Computed values

Crystal, Space group, Theory, Atomic volume [Å³/atom]
Dy2 Nb1 O7 Sc1, "Imma, orthorhombic", DFT (r2SCAN), 13
O10 Ra4 Ti3, "Fmm2, orthorhombic", DFT (r2SCAN), 15